First-principles data

crystal; symmetry; system; theory; remark; electron affinity (EA) [eV]
Li2HCl; R-3m; (11-20) surface, 15.0 Å film; HSE06@PBE; -; 1.55
VPtSe4; -; sheet; DFT-HSE06; doubtful; 4.53
monoclinic In2HfCl2Br4; C2/m; (001)-oriented surface, t_film = 17.9 Å; HISS+SOC; -; 3.19
rhombohedral cesium hexafluoroaurate; R-3m; (11-20)-oriented surface, t_film = 12.1 Å; DFT-HSE06; -; 5.78
PtSSe; Cm; sheet, 2 layers; optB88-vdW; doubtful; 4.41
tetragonal ordered ZnSe0.2Te0.8; I-4m2; (100)-oriented surface, t_film = 6.4 Å; HISS; -; 3.37
Bi2S2Se; -; neutral vacant Se site (Va_Se) in a sheet, 35-atom supercell; HISS; -; 4.96
orthorhombic gallium(II) sulfide; Pnnm; (100)-oriented surface, t_film = 10.4 Å; DFT-HSE06; -; 3.77
Hf2ZrSiC4; P3m1; (11-20) surface, 3.5 Å film; DFT-PBEsol; -; 2.74
SnPtS2Se2; -; neutral S on the Se site (S_Se) (next to 1 Pt and 2 Sn) in a sheet, 36-atom supercell; HISS+SOC; doubtful: the step to a band edge, which was taken from another method's bands, may not hold here; 4.47
monoclinic Rb2CdZn2O4; C2/m; (110)-oriented surface, t_film = 13.1 Å; DFT-r2SCAN; -; 2.06
CoC4N2H4Cl2; -; neutral N on the C site (N_C) in a sheet, 26-atom supercell; DFT-HSE06; doubtful; 3.65